DFT results

Cu2O(100) with 5.6×10¹⁴ cm⁻² bridging OH (copper native oxide model), reaction HfCl4 → HfCl3* + Cl* at a full inhibitor layer of aniline (bound by aniline + OH* → C6H6N* + H2O; 4.2 per nm²), less one molecule per cell,, 10 Pa gas pressure, 1.43 nm² cell | transition-state theory on rev-vdW-DF2//r²SCAN+rVV10 (remark: not checked against measurements; a lower path may exist; from a constrained structure, not a true saddle; the product can fall back, so it assumes a further step that takes 1 s; the top may be a constrained point on the way into the layer; with estimated vibrations) | log₁₀ of the net reaction rate per surface site (s⁻¹) at 150 °C, side reactions ignored: 3.7 | log₁₀ of the net reaction rate per surface site (s⁻¹) at 250 °C, side reactions ignored: 1.8 | log₁₀ of the net reaction rate per surface site (s⁻¹) at 350 °C, side reactions ignored: -0.4
α-cristobalite SiO2 cut along the (101) plane and hydroxylated to 4.9 Q³ Si–OH groups per nm², etch step (*O)2SiF2 + PF5(g) → (*O)SiF3 + *OPF4 (PF5 breaking the Si-O back bond; once the site has reacted with 1 HF), lateral cell size: 1.63 nm² | r²SCAN+rVV10 (remark: so low a frequency is only rough) | lower bound on the magnitude of the TS imaginary frequency: 78 cm⁻¹
Si–Si bond scission in SiH(GeH3)2-SiH3 (SiGe cluster model) by aqueous F⁻, microsolvated by 3 extra waters, 1 mol/L etchant, associative route | LC-ωPBE-D3(BJ)/SMD//B3LYP-D4 (remark: this method missed its lab check) | ΔG‡ at 25 °C (maximum rise in G from the reactants or any prior minimum): 132.6 kJ/mol | log10 of the Eyring rate constant per bond (s⁻¹) at 25 °C and 1 M etchant: -10.4
C2 dissociation (C2* → 2 C*) on the mixed Al/Sc termination of Al3Sc(111) | harmonic transition-state theory on r²SCAN+rVV10//rev-vdW-DF2 (remark: the same calculation in rev-vdW-DF2 missed its lab check on barriers; the surface itself rearranges) | log10 of the rate constant of the forward reaction in s⁻¹ at 200 °C: -1.7 | log10 of the rate constant of the forward reaction in s⁻¹ at 300 °C: 0.9 | log10 of the rate constant of the forward reaction in s⁻¹ at 400 °C: 2.7
reaction of SiHCl3 with Si2Cl6 to form SiHCl2SiCl3 and SiCl4 in the gas phase | ωB97M-V//ωB97X-D3(BJ) | Eckart transmission coefficient for the highest-energy transition state at 100 °C: 1 | Eckart transmission coefficient for the highest-energy transition state at 200 °C: 1 | Eckart transmission coefficient for the highest-energy transition state at 300 °C: 1 | Eckart transmission coefficient for the highest-energy transition state at 400 °C: 1
In2O3 in the amorphous phase, O atom (bonded to 3 In at 2.09 to 2.17 Å), defect-free, melt-quenched sample 3 | LAK on r²SCAN geometries (remark: such values missed their lab check; a learned potential made the glass) | oxygen-17 quadrupolar coupling C_Q: 4.59 MHz
Σ27 (115)[1-10] symmetric tilt grain boundary in CsCl-type NiAl | PBEsol (remark: not checked against measurements) | work of separation into two free surfaces: 3.91 J m⁻²
tetragonal HfO2 (P42/nmc) whose cation sites are 6.25% La and 6.25% Gd and whose O sites are 3.12% vacant for charge compensation, zero pressure, one Hf28La2Gd2O62 SQS | r²SCAN+rVV10 (remark: this method missed its lab check; the tetragonal cell is distorted, and is tetragonal only on average) | energy above the polar orthorhombic phase (Pca2_1): -16.6 meV per formula unit
hexagonal InP (space group P6_3mc), T2-type planar fault (I3) lying on (0001) | PBEsol on r²SCAN geometries (remark: not checked against measurements) | planar fault energy: -23.0 mJ/m²
AlH on the Al/Ir-terminated (110) surface of IrAl | r²SCAN+rVV10//rev-vdW-DF2 (remark: the same calculation in rev-vdW-DF2 missed its lab check; some starts fell apart, so it may be short-lived) | reaction energy for formation from Al(s) and H2(g): -1.53 eV
GaAs (F-43m) with C on 3.7% of the Ga sites (8.1×10²⁰ cm⁻³), periodic array of neutral dopants, at the undoped r2SCAN lattice, no spin-orbit coupling | TASK on r²SCAN geometries (remark: not checked against measurements) | energy of the L valley above the CBM (undoped): 0.337 eV
polar orthorhombic (Pca21) ZrO2 with Ga on 3.12% of the cation sites, Sc on 3.12% of the cation sites and compensating vacancies on 1.56% of the O sites, stress-free, one quasi-random Zr30GaScO63 cell | PBEsol (remark: not checked against measurements) | K_VRH: 201 GPa | Hill average of the shear modulus, μ_H: 93 GPa
hafnium film strained to the in-plane lattice constant of monolayer WSe2 | r²SCAN+rVV10 (remark: this method missed its lab check on wetting) | formation energy per atom of monolayer 1 relative to the unstrained bulk metal (negative = wetting): 1.75 eV | ΔE per atom for adding monolayer 2 from unstrained bulk metal: -0.35 eV | ΔE per atom for adding monolayer 3 from unstrained bulk metal: 0.18 eV | energy per unit area to cover the bare substrate with one monolayer taken from the bulk metal: 2.97 J m⁻² | energy released per atom on forming the first monolayer from free gas-phase atoms (positive if exothermic): 4.94 eV
thermal Mo ALD on Mo(110) using sequential pulses of CpMo(CO)2(NO), O2 and NH3, doses: 10 Pa for 2 s then 100 Pa for 10 s then 100 Pa for 10 s, with 5 s purges | a mean-field microkinetic model on optB88-vdW//rev-vdW-DF2 (worse than guessing on published processes) (remark: this model missed its lab check; the model has no sink for the precursor's carbon, so any that stays limits growth; saturation is unsure, as dense layers rebuild the surface; no growth of Mo, with solid MoO2 favoured; that may be false, as this functional puts deposition too far uphill; not yet steady) | net per-cycle Mo growth at 300 °C: 0.00 atoms/nm²
the reaction TiI4* + SiCl3* → TiI3* + SiCl3I* on Si-terminated C54-TiSi2(111) | harmonic transition-state theory on r²SCAN+rVV10//rev-vdW-DF2 (remark: the same calculation in rev-vdW-DF2 missed its lab check on barriers; close to its periodic image, so may depend on the cell's size; only an estimate, as no saddle converged; further bonds break past the saddle) | log10 of the forward reaction rate per site in s⁻¹ at unit coverages and 200 °C: 5.3 | log10 of the forward reaction rate per site in s⁻¹ at unit coverages and 300 °C: 6.5 | log10 of the forward reaction rate per site in s⁻¹ at unit coverages and 400 °C: 7.3 | log₁₀(k_−1/s⁻¹), reverse step, per site with θ = 1 for each reacting adsorbate, T = 300 °C: 8.4
wurtzite ZnO (space group P63mc), As on O's site, in its lowest form at each charge | r²SCAN (remark: not checked against measurements) | lowest principal value of the elastic dipole tensor for q = -1, E_F = E_VBM (positive = expansive): 14.0 eV | intermediate principal value of the elastic dipole tensor (positive = expansive) for charge state -1, Fermi level at the VBM: 14.0 eV | largest principal value of the elastic dipole tensor in charge state -1 with the Fermi level at the VBM (positive for lattice expansion): 14.6 eV